DFT results

ordered NiBr0.5Cl1.5 (P-1) (P-1 order with 50% unlike pairs) was studied in HSE06 (remark: doubtful: it includes the strain energy of another functional's geometry), where its energy measured from that of the P1 ordering with an unlike-pair fraction of 50% equals -1.605 meV atom⁻¹.
Within r2SCAN, InGa3Al2As2Sb4 (P1) (P1 order with 43% unlike pairs) is found to have an energy measured from that of the P1 ordering with an unlike-pair fraction of 50% of 7.404 meV atom⁻¹.
Within PBEsol, ZnIn3AsSe4 (P1) (P1 order with 44% unlike pairs) is found to have an energy measured from that of the P1 ordering with an unlike-pair fraction of 50% of 4.882 meV atom⁻¹.